{"compound": "(110) LiFeSi2 surface", "space_group": "Fm-3m", "system": "no spin", "method": "DFT (r2SCAN)", "work function [eV]": 3.15}
{"compound": "(001) Zr2Al5Si surface", "space_group": "C2/m", "method": "DFT (r2SCAN)", "work function [eV]": 4.33}
{"compound": "MgTi4O3", "space_group": "R-3m", "system": "(01-18) surface", "method": "DFT (r2SCAN)", "work function [eV]": 3.08}
{"compound": "Co2Pd3", "space_group": "R-3m", "system": "(01-15) surface", "method": "DFT (r2SCAN)", "work function [eV]": 4.94}
{"compound": "ZrSi (zirconium monosilicide)", "space_group": "I4_1/amd", "system": "(110) surface plane", "method": "DFT (r2SCAN)", "work function [eV]": 4.10}
{"compound": "(310) Zr3Ag surface", "space_group": "Pm-3m", "method": "r²SCAN+rVV10", "work function [eV]": 3.64}
{"compound": "(11-20) HfTe surface", "space_group": "P-6m2", "method": "DFT (r2SCAN)", "work function [eV]": 3.52}
{"compound": "TaW2Si6", "space_group": "C222", "system": "(100) surface", "method": "DFT (r2SCAN)", "work function [eV]": 4.39}
{"compound": "(10-11) AgTe3 surface", "space_group": "R-3m", "method": "r²SCAN+rVV10", "work function [eV]": 4.57}
{"compound": "KAl3SnP4", "space_group": "P63mc", "system": "(11-20) surface", "method": "r²SCAN+rVV10", "work function [eV]": 4.42}
{"compound": "(110) TaW2GeSi5 surface", "space_group": "I4mm", "method": "DFT (r2SCAN)", "work function [eV]": 4.27}
{"compound": "Mg5Hg2Ga", "space_group": "I4/mcm", "system": "(321) surface", "method": "DFT (r2SCAN)", "work function [eV]": 3.81}
{"compound": "(210) α-Rh2As surface", "method": "DFT (r2SCAN)", "work function [eV]": 4.85}
{"compound": "(101) KCu4S3 surface", "space_group": "P4/mmm", "method": "DFT (r2SCAN)", "work function [eV]": 3.93}
{"compound": "(001) ordered SnSb0.5As1.5 surface", "space_group": "I4/mmm", "method": "r²SCAN+rVV10", "work function [eV]": 4.37}
{"compound": "(104) Pb3Th5O4 surface", "space_group": "P4/mmm", "method": "DFT (r2SCAN)", "work function [eV]": 3.25}